Simulation summary

formula, symmetry, system, method, remark, result
CsRbO, No. 160, "(11-20) facet, 6.2 Å film", DFT (r2SCAN), -, ionization energy 2.27 eV
Li2VGeO5, No. 129, "magnesium-for-lithium substitution (Mg_Li), 12.5% Mg", r2SCAN+D3(BJ), -, net spin moment of the cell 5 μB; largest spin moment on one atom 1.089 μB
CuPbF6, No. 2, -, PBEsol+DMFT, -, largest lasting moment of a d shell in the paramagnet 0.944 μB; largest instantaneous moment of a d shell 0.984 μB
Pd6BiO8, No. 225, "neutral bismuth-on-palladium antisite defect (Bi_Pd), 30-atom cell", hybrid DFT (HSE06), -, density of states within about 0.4 eV of the Fermi level 0.154 states/eV per atom
ZrTi2MoN2, No. 10, "neutral titanium-on-molybdenum antisite defect (Ti_Mo), 24-atom cell, from the pure elements", DFT (PBEsol), -, defect formation energy -1.17 eV
As2OS2, No. 1, "2D sheet, 2 layers", HSE06+D3, doubtful, hole mass (harmonic mean over directions) 1.801 m_e
MgYPd, No. 189, -, r2SCAN+D3(BJ)-ATM, -, density of states within about 0.2 eV of the Fermi level 0.751 states/eV per atom
Hf2Ta4NbC7, No. 107, -, PET-MAD-S 1.6 (machine-learned potential), -, shear modulus (Hill average) 154.1 GPa; Young's modulus (Hill average) 382.4 GPa; elastic constant C11 448.9 GPa; elastic constant C12 218.8 GPa; elastic constant C13 71.38 GPa; elastic constant C33 589.4 GPa
Au7CuAl2, No. 139, "neutral copper-on-gold antisite defect (Cu_Au) (11-fold site), 30-atom cell", DFT (r2SCAN), -, density of states within about 0.4 eV of the Fermi level 0.299 states/eV per atom
stannite-type Cu2ZnSiTe4, -, "silver-for-silicon substitution (Ag_Si), 1 in 5", vdW-DF2, -, calculated gap between filled and empty levels 0.000 eV
Y2ZnAl, Amm2, "neutral Y interstitial, 24-atom cell", DFT (r2SCAN), -, largest shift of a host atom 0.808 Å
Ga8Te5SeS2, Pm, -, evGW@r2SCAN, -, calculated band gap 1.56 eV